[SCAN+rVV10] monoclinic PtPdTe2Se2 (P21/c): calculated energy separation between the highest filled and lowest empty states = 0.000 eV
[GFN1-xTB (tight binding)] rhombohedral Ge3Si3C8 (R3m): calculated energy separation between the highest filled and lowest empty states = 0.112 eV